Calculated properties

compound & case & functional & remark & In 1s binding energy shift without final-state effects, relative to the In average in the defect-free film [eV] & In 1s BE shift (initial state only, same atom, defective minus pristine) [eV] \\
\hline
InGaZnO4 (amorphous, low density, 5.53 g/cm³) & In atom (bonded to 4 O; to 5 O without the defect; 2.57 Å from the defect) at an O vacancy (charge +2; the missing O was bonded to 3 In and 1 Ga; nearest metals In at 1.7 Å, Ga at 2.5 Å, In at 2.5 Å, In at 2.6 Å and Zn at 3.0 Å) & r2SCAN & not checked against measurements; a learned potential made the glass; includes a lasting rearrangement of the glass; without the cell's charged background, about 0.2 eV higher per unit of positive charge; with the core hole its sign may differ & 0.25 & 0.13 \\